{"formula": "reaction [Sr(C₆H₅O₇)(H₂O)₅]⁻(aq) ⇌ [Sr(C₆H₅O₇)(OH)(H₂O)₄]²⁻(aq) + H⁺(aq)", "case": "ligand, in any protonation state: citrate", "xc": "ωB97M-V/SMD//B3LYP-D4 with no outer waters and a literature proton hydration energy", "remark": "this method missed its lab check; the method's mean absolute error on like measurements is 4.1 log units", "acid ionization constant (pK_a) at 25 °C": 17.8, "standard reaction Gibbs energy at 25 °C [kJ mol⁻¹]": 101.6}
{"formula": "[Cd(C₂H₃O₂)(H₂O)₆]⁺(aq) ⇌ [Cd(C₂H₃O₂)(OH)(H₂O)₃](aq) + 2 H₂O + H⁺(aq)", "case": "ligand, in any protonation state: acetate", "xc": "r2SCAN-D4/SMD//B3LYP-D4 with no outer waters and a literature proton hydration energy", "remark": "the same calculation in ωB97M-V/SMD missed its lab check; the method's mean absolute error on like measurements is 4.0 log units", "acid ionization constant (pK_a) at 25 °C": 8.8}
{"formula": "acid dissociation [MoO₂(C₂H₃O₂)(C₂H₄O₂)(OH)(H₂O)] ⇌ [MoO₃(C₂H₃O₂)(C₂H₄O₂)]⁻ + H₂O + H⁺ in aqueous solution", "case": "ligand, in any protonation state: acetate", "xc": "ωB97M-V/C-PCM//B3LYP-D4 with no outer waters and a literature proton hydration energy", "remark": "the same calculation in ωB97M-V/SMD missed its lab check", "acid ionization constant (pK_a) at 25 °C": -2.9}
{"formula": "dissociation of [Cr(C₆H₆O₇)(H₂O)₄]⁺ into [Cr(C₆H₅O₇)(H₂O)₃], H₂O and H⁺ in water", "case": "ligand, in any protonation state: citrate", "xc": "PBE0-D3(BJ)/SMD//B3LYP-D4 with no outer waters and a literature proton hydration energy", "remark": "the same calculation in ωB97M-V/SMD missed its lab check; the method's mean absolute error on like measurements is 4.1 log units", "acid ionization constant (pK_a) at 25 °C": -4.4}
{"formula": "proton dissociation step [V(NH₃)(H₂O)₅]^3+ <=> [V(NH₃)(OH)(H₂O)₄]^2+ + H^+ in water", "xc": "PBE0-D3(BJ)/SMD//B3LYP-D4 with no outer waters and a literature proton hydration energy", "remark": "the same calculation in ωB97M-V/SMD missed its lab check; the method's mean absolute error on like measurements is 4.1 log units", "acid ionization constant (pK_a) at 25 °C": -4.9}
{"formula": "aqueous equilibrium [Cu(C10H13N2O8)(H2O)]²⁻ ⇌ [Cu(C10H12N2O8)(H2O)]³⁻ + H⁺", "case": "ligand, in any protonation state: ethylenediaminetetraacetate", "xc": "ωB97M-V/SMD//B3LYP-D4 with no outer waters and a literature proton hydration energy", "remark": "this method missed its lab check; the method's mean absolute error on like measurements is 4.1 log units", "acid ionization constant (pK_a) at 25 °C": 8.8, "standard reaction Gibbs energy at 25 °C [kJ mol⁻¹]": 50.5}
{"formula": "reaction [Ru(CH₂N₅)(H₂O)₅]⁺(aq) ⇌ [Ru(CH₂N₅)(OH)(H₂O)₄](aq) + H⁺(aq)", "case": "ligand, in any protonation state: 5-aminotetrazolate", "xc": "ωB97M-V/SMD//B3LYP-D4 with 12 explicit outer waters", "remark": "this method missed its lab check; the method's mean absolute error on like measurements is 1.6 log units", "acid ionization constant (pK_a) at 25 °C": 7.8, "standard reaction Gibbs energy at 25 °C [kJ mol⁻¹]": 44.6}
{"formula": "reaction [Pt(NO₃)(H₂O)₃]⁺(aq) ⇌ [Pt(NO₃)(OH)(H₂O)₂](aq) + H⁺(aq)", "case": "ligand, in any protonation state: nitrate", "xc": "DLPNO-CCSD(T)/CBS//B3LYP-D4 plus ωB97M-V/SMD solvation with no outer waters and a literature proton hydration energy", "remark": "the same calculation in ωB97M-V/SMD missed its lab check; the method's mean absolute error on like measurements is 4.4 log units", "acid ionization constant (pK_a) at 25 °C": -0.2}